{"formula": "silicon nitride wet-etch step in which aqueous H3O⁺ breaks the Si-N bond of the model cluster SiF3-N(SiH3)2 by acid hydrolysis", "case": "no extra explicit H2O, [etchant] = 1 M, associative mechanism", "xc": "PBE0-D3(BJ)/SMD//B3LYP-D4", "remark": "this method missed its lab check; with so few waters the separated reactants lie too high, so the etchant seems too reactive", "Gibbs free energy of association of the separated reactants into the reactant complex at 25 °C [kJ/mol]": 27.5, "first transition-state free energy referenced to the reactants at infinite separation (silicon–oxygen bond formation, 25 °C) [kJ/mol]": 49.0, "relative Gibbs energy of the intermediate adduct (25 °C, separated reactants taken as zero) [kJ/mol]": 18.4, "free energy of the second transition state (Si–N bond breaking and hydrogen transfer) with respect to the isolated reactants at 25 °C [kJ/mol]": 95.1, "G(product complex) − G(separated reactants) at 25 °C [kJ/mol]": -47.1}
{"formula": "oxidative attack of H2SO5 on the Si–Si bond of Si(SiH3)2F–SiH3 (a cluster representing silicon) in water", "case": "stepwise oxidation mechanism, with 3 additional explicit waters, etchant as a preformed complex at 1 M", "xc": "ωB97M-V/C-PCM//B3LYP-D4", "remark": "this method missed its lab check", "Gibbs free energy of association of the separated reactants into the reactant complex at 25 °C [kJ/mol]": 29.0, "relative Gibbs energy of the intermediate adduct (25 °C, separated reactants taken as zero) [kJ/mol]": 108.7, "free energy of the second transition state (Si–O bond forming, Si–Si and O–O bonds breaking, hydrogen transfer) with respect to the isolated reactants at 25 °C [kJ/mol]": 125.0, "G(product complex) − G(separated reactants) at 25 °C [kJ/mol]": -497.5}
{"formula": "the aqueous cleavage of the Si-C bond of SiF3-CH2SiH3 (a cluster model of SiC or SiCO) by OH⁻ with N(CH3)4⁺", "case": "3 further explicit waters, etchant at 1 mol/L, its parts already together, associative path", "xc": "PBE0-D3(BJ)/SMD//B3LYP-D4", "remark": "this method missed its lab check", "Gibbs free energy of association of the separated reactants into the reactant complex at 25 °C [kJ/mol]": 24.7, "relative Gibbs energy of the intermediate adduct (25 °C, separated reactants taken as zero) [kJ/mol]": -52.7, "ΔG of TS2 relative to the separated reactants (Si–O formation, Si–C cleavage and H transfer, 25 °C) [kJ/mol]": 82.1, "G(product complex) − G(separated reactants) at 25 °C [kJ/mol]": -136.1}
{"formula": "Sc–O bond cleavage in ScF2(H2O)-OSc(OH)2(H2O) (a cluster model of Sc2O3) by HF together with H3O⁺ in aqueous solution", "case": "3 additional explicit water molecules, 1 M preassociated etchant, incoming ligand binds to the metal first", "xc": "ωB97M-V/SMD//B3LYP-D4", "remark": "this method missed its lab check; includes the metal's uptake of water; the metal may hold too few waters; forms with a further bridge, which can be much lower, were left out", "Gibbs free energy of association of the separated reactants into the reactant complex at 25 °C [kJ/mol]": -173.9}
{"formula": "water-induced splitting of the Si–N linkage of SiF3-NHSiF3 (a molecular model of silicon nitride) in aqueous media", "case": "+3 explicit H2O, pure H2O, associative", "xc": "ωB97M-V/SMD//B3LYP-D4", "remark": "this method missed its lab check", "Gibbs free energy of association of the separated reactants into the reactant complex at 25 °C [kJ/mol]": 10.8, "first transition-state free energy referenced to the reactants at infinite separation (silicon–oxygen bond formation, 25 °C) [kJ/mol]": 20.1, "Gibbs energy change from the separated reactants to the first intermediate (adduct) at 25 °C [kJ/mol]": -13.8, "ΔG(separated reactants → adduct Int2) at 25 °C [kJ/mol]": -19.4, "TS3 Gibbs energy vs. free reactants (2 H transfers, 25 °C) [kJ/mol]": 15.6, "relative Gibbs energy of intermediate 3 (adduct, 25 °C, separated reactants = 0) [kJ/mol]": -9.3}
{"formula": "HF cleavage of Si-C in SiF3-C2H5(aq), a cluster model of a low-κ film as made or after plasma", "case": "plus 3 explicit H2O, etchant conc. 1 M, proceeding associatively", "xc": "PBE0-D3(BJ)/SMD//B3LYP-D4", "remark": "this method missed its lab check", "Gibbs free energy of association of the separated reactants into the reactant complex at 25 °C [kJ/mol]": 31.0, "Gibbs free energy of the first transition state (Si-F bond formation and H transfer) relative to the separated reactants at 25 °C [kJ/mol]": 42.1, "relative Gibbs energy of the intermediate adduct (25 °C, separated reactants taken as zero) [kJ/mol]": 29.3, "Gibbs energy of the second transition state relative to the separated reactants (Si-O forms, Si-C breaks and 2 H transfers, 25 °C) [kJ/mol]": 134.1, "G(product complex) − G(separated reactants) at 25 °C [kJ/mol]": -64.1}
{"formula": "Ge–Ge bond scission in the Ge model cluster Ge(GeH3)(OH)2–GeH3 by F⁻(aq)", "case": "plus 4 explicit H2O, etchant conc. 1 M, proceeding associatively", "xc": "r²SCAN-D4/SMD//B3LYP-D4", "remark": "this method missed its lab check", "Gibbs free energy of association of the separated reactants into the reactant complex at 25 °C [kJ/mol]": 12.5, "first transition-state free energy referenced to the reactants at infinite separation (germanium–fluorine bond formation, 25 °C) [kJ/mol]": 39.9, "Gibbs energy change from the separated reactants to the first intermediate (adduct) at 25 °C [kJ/mol]": 30.7, "ΔG‡ of TS2 (Ge–Ge scission, 25 °C) measured from the separated reactants [kJ/mol]": 97.4, "Gibbs free energy of the second intermediate (bond cleaved, new group on the central atom) relative to the separated reactants at 25 °C [kJ/mol]": 88.4, "Gibbs free energy of TS3 (H transfer) relative to the separated reactants at 25 °C [kJ/mol]": 89.5}
{"formula": "Si nitride Si-N scission by H3PO4 (Si(NH2)2F-NHSiH3 cluster, aqueous phase)", "case": "plus 6 explicit H2O, etchant conc. 1 M, proceeding associatively", "xc": "r²SCAN-D4/SMD//B3LYP-D4", "remark": "this method missed its lab check", "Gibbs free energy of association of the separated reactants into the reactant complex at 25 °C [kJ/mol]": 7.3, "first transition-state free energy referenced to the reactants at infinite separation (silicon–oxygen bond formation, 25 °C) [kJ/mol]": 14.2, "Gibbs energy change from the separated reactants to the first intermediate (adduct) at 25 °C [kJ/mol]": -38.9, "Gibbs free energy change from the isolated reactants to the second transition state (hydrogen transfer) at 25 °C [kJ/mol]": -37.6, "ΔG(separated reactants → adduct Int2) at 25 °C [kJ/mol]": -60.6, "TS3 free energy referenced to the free reactants (Si-O bond making, 25 °C) [kJ/mol]": -27.1}
{"formula": "neutral Sn–O bond hydrolysis in SnF3–OSn(OH)3 (SnO2 cluster model) in water", "case": "hydrolysis in pure water, 3 additional explicit water molecules", "xc": "PBE0-D3(BJ)/SMD//B3LYP-D4", "remark": "this method missed its lab check; includes the metal's uptake of water; the metal may hold too few waters; forms with a further bridge, which can be much lower, were left out", "Gibbs free energy of association of the separated reactants into the reactant complex at 25 °C [kJ/mol]": -153.7, "free energy barrier to Sn–O bond breaking measured from the isolated reactants at 25 °C [kJ/mol]": -90.6, "G(product complex) − G(separated reactants) at 25 °C [kJ/mol]": -129.8}
{"formula": "aqueous-phase Si–O bond breaking by H3PO4 in the Si(OH)3-OC2H5 cluster modelling deposited SiO2", "case": "plus 3 explicit H2O, etchant conc. 1 M, proceeding associatively", "xc": "ωB97M-V/SMD//B3LYP-D4", "remark": "this method missed its lab check", "Gibbs free energy of association of the separated reactants into the reactant complex at 25 °C [kJ/mol]": 9.4, "Gibbs free energy of the first transition state (Si-O bond formation and H transfer) relative to the separated reactants at 25 °C [kJ/mol]": 63.7, "relative Gibbs energy of the intermediate adduct (25 °C, separated reactants taken as zero) [kJ/mol]": 49.9, "Gibbs energy at 25 °C of the second transition state, where the silicon–oxygen bond breaks, referenced to infinitely separated reactants [kJ/mol]": 60.4, "G(product complex) − G(separated reactants) at 25 °C [kJ/mol]": 10.5}
{"formula": "Si-Ge bond oxidation in an aqueous medium with Cl2 as the oxidizing agent (SiGe represented by a SiH2(GeH3)-GeH3 cluster)", "case": "microsolvated by 3 additional waters, 1 mol/L etchant, concerted oxidation", "xc": "ωB97M-V/C-PCM//B3LYP-D4", "remark": "this method missed its lab check", "Gibbs free energy of association of the separated reactants into the reactant complex at 25 °C [kJ/mol]": 42.2, "Gibbs energy at 25 °C of the activated complex (forming Si···Cl and Ge···Cl, breaking Si···Ge and Cl···Cl) minus that of the isolated reactants [kJ/mol]": 131.5, "G(product complex) − G(separated reactants) at 25 °C [kJ/mol]": -307.6}
{"formula": "the aqueous oxidation of the Si-Ge bond of SiF3-Ge(GeH3)3 (a cluster model of SiGe) by peracetic acid", "case": "3 further explicit waters, etchant at 1 mol/L, multistep oxidation", "xc": "ωB97M-V/SMD//B3LYP-D4", "remark": "this method missed its lab check", "Gibbs free energy of association of the separated reactants into the reactant complex at 25 °C [kJ/mol]": 24.9, "Gibbs free energy of the first transition state (Si-O bond formation and H transfer) relative to the separated reactants at 25 °C [kJ/mol]": 37.2, "Gibbs energy change from the separated reactants to the first intermediate (adduct) at 25 °C [kJ/mol]": 26.7, "Gibbs free energy change ΔG on going from the separated reactants to the second TS (Si–O bond formation) at 25 °C [kJ/mol]": 53.5, "ΔG(separated reactants → adduct Int2) at 25 °C [kJ/mol]": 23.4, "Gibbs energy of the third transition state relative to the separated reactants (Ge-O forms, Si-Ge breaks and O-O breaks, 25 °C) [kJ/mol]": 44.4}